{"compound": "La substituting for Zn at the 180° domain wall on (21-30) in wurtzite ZnO", "system": "kinked IDB*, kink spacing 2½ cells, migrating by kink motion, charge state +1, one defect per 89 Å² of wall", "method": "LDA on r2SCAN+rVV10 geometries", "remark": "not checked against measurements", "total barrier to moving the same area of domain wall with no defect present [eV]": 0.524}
{"compound": "V_Ga–O_N at the 180° (10-10) DW in w-GaN", "system": "inversion boundary IDB* with zigzag structure, defect charge state -2, located at (0.333, 0.667, 0) and (-0.333, 0.333, 0) of the paraelectric parent cell, periodic wall area 99 Å² per defect, wall moved without bending", "method": "HSE06 on r2SCAN+rVV10 geometries", "remark": "not checked against measurements", "total barrier to moving the same area of domain wall with no defect present [eV]": 3.425}